First-principles data

Compound, Symmetry, Case, Functional, Remark, Result, experimental value
NaCl-type hafnium carbide, -, -, DFT (LDA), -, DOS within ~0.4 eV of E_F 0.145 states/eV per atom, -
Ta₂Mo₂CN, "Imm2, #44", -, DFT-PBEsol, without LO-TO splitting, maximum zone-center phonon frequency (no LO-TO splitting) 709 1/cm, -
Y₆InBiO₂, "Fm3̄m, #225", -0.5% uniaxial strain along [110], DFT-PBEsol, -, DOS within ~0.2 eV of E_F 0.887 states/eV per atom; E_strained − E_unstrained 0.146 meV/atom; axial stress under uniaxial loading (tensile positive) -0.468 GPa, -
In2B3N5, I-4m2, -, DFT (LDA), -, electron effective mass m* 0.21 m0, -
Sc₃Si₅, "P6̄2m, #189", -, DFT-PBEsol, -, heat of formation -0.72 eV per atom, "Sc3Si5 (AlB2 type, P6/mmm): formation enthalpy = -569 kJ/mol (298 K)"
InAl₂As₂Bi, "P3m1, #156", on the lattice of InAl2As2Sb, QSGW, -, theoretical minimum vertical band gap 0.893 eV, -
CdSc3C, Pm-3m, -, MACE-MPA-0 (machine-learned potential), -, v_L (polycrystal) 6.161 km s⁻¹; transverse elastic wave velocity in the polycrystal 3.692 km s⁻¹; elastic Debye temperature θ_D 457.9 K, -
Hf₂CoP, "Amm2, #38", -, vdW-DF-cx, -, heat of formation -0.97 eV per atom, -